Computed values

ferroelectric orthorhombic hafnia, niobium at the hafnium position
functional: r2SCAN with HSE06 band edges
remark: this method missed its lab check
maximum stable charge state: 1 e

non-crystalline Ga-Zn oxide of metal composition Ga:Zn = 1:1, O atom (bonded to 1 Ga and 3 Zn; 3.00 Å from the defect) at interstitial H (charge +1; as a hydroxyl; nearest metals Zn at 2.3 Å, Zn at 2.4 Å, Zn at 2.5 Å, Zn at 2.8 Å and Zn at 3.2 Å)
functional: r2SCAN meta-GGA
remark: not checked against measurements; a learned potential made the glass; without the cell's charged background, about 0.2 eV higher per unit of positive charge; with the core hole its sign may differ
initial-state oxygen 1s core-electron binding energy minus its mean value in the film without defects: 0.99 eV
ΔE<sub>B</sub>(O 1s, initial state) with respect to the same site in the defect-free cell: 0.18 eV

single gas-phase pair of neutral Rb and Ru atoms, lowest electronic state found, relative to the separate atoms
functional: scalar-relativistic r2SCAN
remark: not checked against measurements
interaction energy at a separation of 0.3 Å: 9926.7 eV
interaction energy at a separation of 0.35 Å: 6678.7 eV
interaction energy at a separation of 0.4 Å: 4736.9 eV
interaction energy at a separation of 0.45 Å: 3365.7 eV
interaction energy at a separation of 0.5 Å: 2402.7 eV
interaction energy at a separation of 0.6 Å: 1327.5 eV

4H-silicon carbide (P6<sub>3</sub>mc, no. 186), magnesium at the silicon position, 4H polytype, quasi-cubic (k) Si site, charge -2, no free-carrier scattering, 1e20 defects/cm³, averaged over directions
functional: r2SCAN + T-matrix and Boltzmann transport
remark: this method missed its lab check on dopants that give free carriers; the defect's scattering is probably a little low
phonon thermal conductivity at 200 K: 576 W m-1 K-1
phonon thermal conductivity at 400 K: 201 W m-1 K-1
phonon thermal conductivity at 600 K: 125 W m-1 K-1

bare Mo(110) slab, inhibitor layer of trimethylamine (bound by NMe3 → C3H8N* + ½ H2), 1.54 nm² cell, 0.7 molecules per nm²
functional: r2SCAN+rVV10
remark: its electronic state is in doubt
Φ: 4.03 eV

elementary step SiF<sub>2</sub>(CH<sub>3</sub>)<sub>2</sub>* + * → SiF(CH<sub>3</sub>)<sub>2</sub>* + F* on Ru(0001)
functional: RPBE//rev-vdW-DF2
remark: DFT didn't follow the whole path; the reactant is unbound in this method, so this means little
intrinsic activation energy of the surface step, from the adsorbed reactant: 1.25 eV

amorphous Al<sub>2</sub>O<sub>3</sub> surface with OH at an areal density of 7.2 nm⁻², S atom (in a molecule with no bond to the surface; bonded to 2 C) of intact adsorbed thiophene, coverage 0.90 per nm²
functional: HSE06 ΔSCF on r2SCAN+rVV10 geometries
remark: not checked against measurements; one small patch, and a learned potential made the glass; the surface is metastable, as it has a lower form; a bond of the surface opens
core-level S 2p3/2 binding-energy shift (relative to S bonded to 2 C in gaseous thiophene): -0.70 eV

gas-phase dissociation SbMe2(NHMe) → SbMe(NHMe) + CH3
functional: CCSD(T)//ωB97X-D3(BJ)
remark: not checked against measurements
bond dissociation energy (BDE) at 0 K: 2.46 eV

amorphous SiO<sub>2</sub> surface with OH at an areal density of 4.1 nm⁻², C atom (in a molecule with no bond to the surface; bonded to 3 H and C; one of 3 alike) of intact adsorbed tBuCOOH, coverage 0.69 per nm²
functional: PBEsol ΔSCF on r2SCAN+rVV10 geometries
remark: its lab check passed, but had no case like this; one small patch, and a learned potential made the glass; the surface is metastable, as it has a lower form
C 1s core ionization energy (relative to the vacuum level of the surface with no adsorbate, calibrated using one experimental peak): 290.08 eV

aqueous-phase Si–Cl scission of SiCl(OH)<sub>2</sub>-Cl by the OH⁻ ion, 3 further explicit waters, etchant at 1 mol/L, direct path with no adduct
functional: ωB97M-V/C-PCM//B3LYP-D4
remark: this method missed its lab check
largest free energy barrier at 25 °C measured from the reactants or any preceding minimum: 47.9 kJ mol⁻¹
log₁₀(k<sub>TST</sub>/s⁻¹) per bond (25 °C, [etchant] = 1 M): 4.4

O vacancy with added 2 H near the interface of orthorhombic Hf0.5Zr0.5O2(100) on amorphous SiO2, 0.3 Å into the orthorhombic Hf0.5Zr0.5O2 from interface 1
functional: HSE06 hybrid DFT
remark: one site in one model
total spin magnetization in charge state +2: 0.00 Bohr magnetons

single gas-phase pair of neutral Co and Se atoms, lowest electronic state found, spin-unrestricted
functional: scalar-relativistic r2SCAN
mean-square total spin ⟨S²⟩ at a distance of 0.25 Å: 0.75
mean-square total spin ⟨S²⟩ at a distance of 0.3 Å: 0.75
mean-square total spin ⟨S²⟩ at a distance of 0.35 Å: 3.75
mean-square total spin ⟨S²⟩ at a distance of 0.4 Å: 3.75
mean-square total spin ⟨S²⟩ at a distance of 0.45 Å: 3.75
mean-square total spin ⟨S²⟩ at a distance of 0.5 Å: 3.76

interstitial Ru in amorphous Ta<sub>4</sub>N, relaxed from the largest voids, mean over sites
functional: PBEsol on r2SCAN geometries
remark: the same calculation in r2SCAN missed its lab check; a learned potential made the glass; single hops understate the barrier to diffusion
smallest single-jump activation barrier: 1.89 eV
solution energy at the easiest hop's saddle against bulk Ru: 1.28 eV

amorphous In<sub>2</sub>O<sub>3</sub>, O atom (bonded to 4 In; 2.67 Å from the defect) at an O vacancy (charge 0; the missing O was bonded to 4 In; nearest metals In at 1.6 Å, In at 2.1 Å, In at 2.1 Å and In at 2.7 Å)
functional: HSE06 on r2SCAN geometries
remark: such values missed their lab check; a learned potential made the glass; it may ionize in a larger cell
NQCC C_Q for ¹⁷O: 3.03 MHz

the gas-phase reaction Ti(NMe2)3(OEt) → Ti(NMe2)3(OH) + C2H4
functional: PBE0-D3(BJ)
remark: not checked against measurements
Δ‡H at 298 K (one step): 267.8 kJ mol⁻¹
entropy of activation at 298 K and 1 bar (one step): -2 J/(mol K)

reaction SiCl2I* → SiCl2* + I* on Si-terminated ZrSi2(021) (axes c < a < b)
functional: r2SCAN+rVV10//rev-vdW-DF2
remark: the same calculation in rev-vdW-DF2 missed its lab check
intrinsic activation energy of the surface step, from the adsorbed reactant: 0.15 eV

HfZrO4 (Cmmm), Pb on Zr's site
functional: G0W0 from r2SCAN + r2SCAN relaxation energies
remark: spin-orbit coupling matters here, and is left out; the host's gap may be too narrow; not converged with the cell's size; not checked against measurements
(0/−2) transition level above the valence band: 2.95 eV

ScAl7N8 (Cm), Hf on Sc's site, an ordered alloy
functional: r2SCAN meta-GGA
nearest-neighbour Hf–N distance, charge state 0: 2.03 angstrom
magnitude of the Hf displacement from its lattice site for defect charge 0: 0.14 angstrom

polar dissociation of an isolated Ir(CO)(NH<sub>3</sub>) molecule to Ir(CO)⁻ and NH<sub>3</sub>⁺ by electron impact
functional: CCSD(T)//ωB97X-D3(BJ)
remark: not checked against measurements; includes a large, rough spin-orbit shift
thermochemical reaction threshold ΔE(0 K): 10.48 eV

Gd-doped polar orthorhombic ZrO<sub>2</sub> (Pca2₁) with Gd on 12.5% of cation sites and charge-compensating vacancies on 3.12% of O sites, stress-free, one quasi-random Zr28Gd4O62 cell
functional: DFT (PBEsol)
remark: not checked against measurements; a more distorted form of the stress-free polar phase is lower; 4f levels left out
theoretical bandgap (counting any defect levels): 3.49 eV

a shorted capacitor of tetragonal (P4mm) PbZr0.5Ti0.5O3 (001) between Al(001) electrodes, 17 cation planes thick, ending in (Zr,Ti)O2, ordered alloy, fcc Al strained to fit the film, abrupt single-domain model
functional: r2SCAN+rVV10
remark: not checked against measurements; carriers spilled into the film in r2SCAN+rVV10, so barriers and fields reflect a pinned band edge, not the interface
out-of-plane polarization at the film center normalized to the bulk value: 107 %

single gas-phase pair of neutral Nb and Cs atoms, lowest electronic state found, relative to the separate atoms
functional: scalar-relativistic CCSD(T)
remark: not checked against measurements
interaction energy at a separation of 0.35 Å: 8600.5 eV
interaction energy at a separation of 0.4 Å: 5920.4 eV
interaction energy at a separation of 0.45 Å: 4264.8 eV
interaction energy at a separation of 0.5 Å: 3175.6 eV
interaction energy at a separation of 0.6 Å: 1828.0 eV
interaction energy at a separation of 0.7 Å: 1065.9 eV

Al-doped polar orthorhombic ZrO<sub>2</sub> (Pca2₁) with Al on 6.25% of cation sites and charge-compensating vacancies on 1.56% of O sites, clamped to the polar phase's (111) plane at +1% biaxial strain, in its own lowest orientation, one quasi-random Zr30Al2O63 cell
functional: r2SCAN+rVV10
remark: not checked against measurements
energy relative to the polar orthorhombic Pca2_1 film: 0.0 meV per formula unit

abstraction Zn(C<sub>2</sub>H<sub>5</sub>)<sub>2</sub>(g) + OH(g) → Zn(C<sub>2</sub>H<sub>4</sub>)(C<sub>2</sub>H<sub>5</sub>)(g) + H<sub>2</sub>O(g)
functional: CCSD(T)//ωB97X-D3(BJ)
Δ<sub>r</sub>H(298 K): -104.9 kJ mol⁻¹

the gas-phase dissociation ReO2Cl → ReOCl + O
functional: ωB97M-V//ωB97X-D3(BJ)
remark: not checked against measurements
bond dissociation energy (BDE) at 0 K: 6.59 eV

SiH<sub>4</sub> on an initially clean (110) surface of InAs, coverage 0.64 per nm², intact
functional: r2SCAN+rVV10
deformation energy of the substrate: 0.01 eV
ΔE<sub>def</sub> of the adsorbate: 0.01 eV
E<sub>int</sub> between the deformed adsorbate and surface: -0.35 eV
ΔE<sub>c</sub>,nl on adsorption (nonlocal dispersion term): -0.15 eV
zero-point energy change upon adsorption (ΔZPE): 0.03 eV
highest harmonic vibrational frequency of the adsorbate: 2254 cm-1

gallium(III) oxide (Ga<sub>2</sub>O<sub>3</sub>) (C2/m, no. 12), β-gallia-type structure, axes b < c < a, β = 104°, in tension along [100], other stresses relaxed
functional: RPBE
remark: not checked against measurements
nominal tensile strain at the stress maximum: 7.5 %

gas-phase reaction Si(CH3)3(NHSi(CH3)3) + B(OH)(OSiH3)2 → Si(CH3)3(OB(OSiH3)2) + Si(CH3)3(NH2), second reactant: a molecular model of boron's hydroxyl; surface modeled: silica
functional: PBE0-D3(BJ)//ωB97X-D3(BJ)
remark: not checked against measurements
Δ<sub>r</sub>H(298 K): -41.2 kJ mol⁻¹

gaseous WClBr3, name: tribromochlorotungsten
functional: ωB97M-V//ωB97X-D3(BJ)
remark: the singlet is spin-contaminated, so the true gap is probably about twice this
singlet–triplet splitting ΔE<sub>ST</sub> (singlet minus triplet, no ZPE): 0.31 eV

amorphous phase of In-Ga-Zn-O with 4:1:1 cation stoichiometry, Zn atom (with a share of the trapped electrons; neighbours O at 1.97, 1.98 and 2.47 Å; nearest metal In at 2.53 Å; 2.32 Å from the defect) at interstitial H (charge -1; as a hydroxyl; nearest metals Zn at 2.3 Å, In at 2.5 Å, In at 2.6 Å, In at 2.6 Å and In at 2.8 Å)
functional: LAK on r2SCAN geometries
remark: such values missed their lab check; a learned potential made the glass; it may ionize in a larger cell; metals trap two of the electrons, and in HSE06 such forms are almost never as stable as charge +1
electric quadrupole interaction constant C_Q(⁶⁷Zn): 38.5 MHz
electric-field-gradient (EFG) asymmetry η: 0.54

AlN (P63mc), ordered alloy with Sc on 1 of 8 Al sites, wurtzite structure, neutral Al7ScN8 cell of symmetry P3m1, in shear on (10-10) along [-12-10], other stresses relaxed
functional: RPBE
shear force per unit deformed area at 21% shear strain: 13.0 GPa
shear force per unit deformed area at 24.5% shear strain: 12.7 GPa

adsorbate-free (111) surface of CoSi<sub>2</sub> with Si/Co/Si as its top three atomic layers, surface Co atom (bonded to 7 Si, and to Si of the adsorbate; 0.5 Å below the adsorbate-free surface's top heavy atom) beside reacted SiH2Cl2 (split into ClH2Si (on Co and Si) and Cl (on Co and Si)), coverage 0.91 per nm²
functional: PBEsol ΔSCF on r2SCAN+rVV10 geometries
remark: its lab check passed, but had no case like this; other products may be lower
Co 2p3/2 relative binding energy (substrate line set to zero): 0.30 eV